Computed values

## HfZrO4 (P21), Sr on Hf's site, an ordered alloy
r²SCAN results
shortest Sr–O bond length, q = -1: 2.31 angstrom
distance of the Sr atom from the lattice site, charge -1: 0.14 angstrom

## ferroelectric LiNbO3 (R3c, No. 161), Li-site Sr (Sr(Li))
HSE06 results
shortest Sr–O bond length, q = +1: 2.28 angstrom
distance of the Sr atom from the lattice site, charge +1: 0.48 angstrom
shortest Sr–O bond length, q = 0: 2.28 angstrom
distance of the Sr atom from the lattice site, charge 0: 0.52 angstrom